DFT results

compound; space group; case; theory; result
Nb₂VO₃; P4/mmm; -; DFT (r2SCAN); volume 11.8 Å³ per atom
Hf2O3(TeO3); P21/c; -; r²SCAN+rVV10; volume 12.2 Å³ per atom
FePTe; P2₁/c; (001) surface plane, ISPIN = 1; DFT (r2SCAN); surface energy 1.12 J/m²
Mn₄PdPt₃; I4/mmm; (213) surface plane; r²SCAN+rVV10; surface energy 2.33 J/m²
ZrSi₆; R3̄m; -; DFT (r2SCAN); net moment 0.00 μB per atom
CdMnO3; R-3c; -; r²SCAN+U; "density 6.96 g/cm³; energy above competing phases 96 meV/atom"
Co₄Si₃; Im3̄m; -; DFT (r2SCAN); energy of formation -0.29 eV per atom
Al; Fd-3m; -; DFT (r2SCAN); energy of formation 0.81 eV per atom